First-principles data

* MgHgSe2 (P4/mmm): HSE06 hybrid DFT atomic volume 22.2 Å^3/atom
* ZrCuGe (P63/mmc): HSE06 hybrid DFT lowest Γ-point phonon frequency excluding acoustic modes (imaginary reported as negative) 72.53 cm⁻¹
* Y2SbTe (P4/mmm): r2SCAN meta-GGA calculated density 6.002 g cm⁻³, ⟨dNN⟩ 3.090 angstrom, lattice constant a 4.373 angstrom, unit-cell edge length c 6.180 angstrom, average of the 6 shortest interatomic distances from the Y site 3.092 angstrom
* ZrPt2S2Se4 (P3m1), +3% shear, axes [11-20] and [1-100]: rVV10 lowest Γ-point phonon frequency excluding acoustic modes (imaginary reported as negative) 24.67 cm⁻¹
* M'-YTaO4 (P2/c), +1% biaxial strain in the (100) plane: r2SCAN meta-GGA (remark: without LO-TO splitting) ω_max(Γ) 813 cm⁻¹; vs experiment: unstrained YTaO4 (M' (modified monoclinic), P2/c): highest zone-centre phonon = 818 cm⁻¹ (powder, Raman-active modes only, Raman spectroscopy)
* RuGa2 (Fddd): PBEsol+DMFT largest paramagnetic-state d-shell local moment at long times 0.046 μB, largest unscreened (instantaneous) d-shell local moment 1.460 μB
* HfZrSn2S8 (I-4m2): rev-vdW-DF2 average electron effective mass 0.15 m_e
* β-YAl3: r2SCAN meta-GGA calculated density 3.633 g cm⁻³, ⟨dNN⟩ 2.821 angstrom, lattice constant a 6.205 angstrom, unit-cell edge length c 20.95 angstrom, shortest Al nearest-neighbor distance 2.695 angstrom; vs experiment: a = 6.195, c = 21.137 Å (BaPb3 type, X-ray powder diffraction); YAl3 (phase not stated): density = 3.613 g/cm³ (X-ray density)
* TiIr2Al (I4/mmm): DFT (PBEsol) incompressibility 252 GPa
* In5GaAs6 (P31m): DFT (PBEsol) elastic stiffness coefficient c44 22.79 GPa, Poisson's ratio (Voigt–Reuss–Hill average) 0.293, empirical Vickers hardness estimate 4.162 GPa, aggregate compressional wave velocity VP 4.112 km s⁻¹, transverse elastic wave velocity in the polycrystal 2.225 km s⁻¹, elastic-constant Debye temperature TD 245.9 K
* Ga2Si2O7 (Fd-3m): DFT-LDA calculated band gap 1.77 eV
* KNaOsO4 (I-4): r2SCAN meta-GGA lowest Γ-point phonon frequency excluding acoustic modes (imaginary reported as negative) 105.1 cm⁻¹, mean high-frequency relative permittivity 2.531, n∞ (orientational average) 1.591
* FeCoNi2 (P4/mmm): DFT (PBEsol) lattice constant a 3.454 angstrom, unit-cell edge length c 3.551 angstrom, calculated density 9.099 g cm⁻³, ⟨dNN⟩ 2.443 angstrom, average bond length from Ni to its 12 closest atoms 2.465 angstrom
* PtF2Br2 (Cmmm): rVV10 shear modulus (VRH average) 17.26 GPa, E_VRH 44.22 GPa, Poisson's ratio (Voigt–Reuss–Hill average) 0.281
* YSc2InN (P4/mmm): DFT (PBEsol) (remark: without LO-TO splitting) ω_max(Γ) 481 cm⁻¹
* SiS2F5 (C2/m): HSE06+D3(BJ) density of electronic states g(E) within roughly 0.2 eV on either side of the Fermi level 0.123 states/eV per atom